Computed values

When Y2W2Ge2C (space group C2/m, no. 12) is calculated with DFT (r2SCAN), the formation energy is -0.56 eV atom⁻¹.
When Ba3Cr2NpO9 (space group P-3m1, no. 164) is calculated with r²SCAN+U, the formation energy is -2.95 eV atom⁻¹.
We ran DFT (r2SCAN) on Sr2CaPd2 (space group Immm, no. 71) and found that its formation energy is -0.52 eV atom⁻¹.
When Sc5Ge2Bi2 (space group Cmce, no. 64) is calculated with DFT (r2SCAN), the formation energy is -0.90 eV atom⁻¹.
We ran DFT (r2SCAN) on Y6Ru5Ag (space group Immm) and found that its formation energy is -0.33 eV atom⁻¹.
We ran r²SCAN+rVV10 on TlAuSe (space group Pmma, no. 51) and found that its formation energy is -0.28 eV atom⁻¹.
When Na3TiIr3S8 (space group R-3m, no. 166) is calculated with DFT (r2SCAN), the formation energy is -0.94 eV atom⁻¹.
When Cs2PuSe2Cl2 (space group I4/mmm, no. 139) is calculated with r²SCAN+rVV10, the formation energy is -1.95 eV atom⁻¹.
When TlCuOsO5 (space group C2/c, no. 15) is calculated with r²SCAN+U, the formation energy is -0.99 eV atom⁻¹.
We ran DFT (r2SCAN) on NaAlSe2 (space group I4/mcm) and found that its formation energy is -1.21 eV atom⁻¹.
When WRh2 (space group Pnma, no. 62) is calculated with DFT (r2SCAN), the formation energy is -0.26 eV atom⁻¹.
When VCrRhPt (space group I-4m2, no. 119) is calculated with DFT (r2SCAN), the formation energy is -0.42 eV atom⁻¹.